Calculated properties

r2SCAN+rVV10 run on MoB₂(10-11) [R-3m]/GeTe(11-20) [R3m] interface finished: minimum interfacial distance = 2.18 Å, interface dipole barrier = -0.06 eV